Calculated properties

ordered Sc2Cd0.5Zn0.5O4 in F-43m, neutral interstitial oxygen (O_i), relative to the pure elements, supercell of 28 atoms / rSCAN (remark: doubtful: it includes the strain energy of another functional's geometry) / E_f: 1.4 eV
La6IrO12 in R-3, neutral oxygen-site vacancy (V_O) (next to 1 Ir), relative to the pure elements, supercell of 38 atoms / vdW-DF-C09 (remark: doubtful: it includes the strain energy of another functional's geometry) / E_f: 3.4 eV
Au8CuIn2 in Immm, neutral gold antisite on the indium site (Au_In), relative to the pure elements, supercell of 33 atoms / PET-OMAD-S (machine-learned potential) / E_f: 0.6 eV
CsCuF3 in I4/mcm, neutral copper-site vacancy (V_Cu), relative to the pure elements, supercell of 30 atoms / PET-MAD-S 1.6 (machine-learned potential) / E_f: 2.0 eV